DFT results

PET-OMat-S (machine-learned potential) gives a neutral Al-on-Cu antisite (next to 8 Al, 3 Cu and 3 Ni) in Al₆Cu₃Ni₂Co (Cmmm) (24-atom cell, from the pure elements) a formation energy of 1.14 eV.